First-principles data

crystal  case  functional  remark  result
the 180° domain wall on (21-30) in wurtzite CuBr  an IDB* with a kink every 2½ cells, whose step moves those kinks, at -3% biaxial strain across the polar axis  DFT-PBEsol  not checked against measurements  ΔP across the domain wall 68.8 μC cm⁻²
180° polarization domain wall on the (110) plane of orthorhombic Zr0.75Hf0.25O2 (space group No. 29, Pca2_1)  with the tetragonal pattern kept and the polar layers shifted by half a cell, cations ordered with one Hf in each 12-atom cell  DFT-PBEsol  not checked against measurements  ΔP across the wall (O staying in its cation tetrahedron) 108.9 μC cm⁻²